Calculated properties

At the r²SCAN+rVV10 level, W2NbTa3C6 (P-62m) (remark: doubtful: it includes the strain energy of another functional's geometry) shows an energy of mixing from TaNbC2 and TaWC2 in the P-6m2 structure of 18.29 meV/atom.